Simulation summary

compound & case & functional & remark & transition-state interatomic distance of the Si–Si bond made in the reaction [Å] & d(H–Si) at the TS (bond formed) [Å] & TS bond length of the Si–H bond that is cleaved [Å] & minimum possible magnitude of the imaginary frequency at the saddle point [cm-1] \\
\hline
clean Si(001)-2×1 with rebonded SB steps & reaction SiHCl3(g) → SiCl3* + H* (dissociative adsorption) at the two atoms of the upper terrace's last dimer (bare Si and bare Si), 4.73 nm² cell & r2SCAN+rVV10 & the steps were kept buckled, though a level form with spins is lower in some methods & 3.05 & 1.71 & 1.58 & 125 \\